DFT results

low-density non-crystalline InGaZnO4 (mass density 5.24 g/cm³), O atom (neighbours Zn at 1.90 Å (which has 4 O), In at 2.08 Å (4 O), In at 2.18 Å (5 O); 2.62 Å from the defect) at interstitial H (charge -1; as H on metal; nearest metals In at 1.9 Å, In at 2.1 Å, Ga at 3.1 Å, Ga at 3.1 Å and Zn at 3.4 Å) by LAK ΔSCF on r2SCAN geometries (remark: not checked against measurements; a learned potential made the glass; usually not the lowest form at this charge; without the cell's charged background, about 0.2 eV higher per unit of positive charge) -> O 1s core-level shift (CLS) from the mean O binding energy in the pristine film -1.05 eV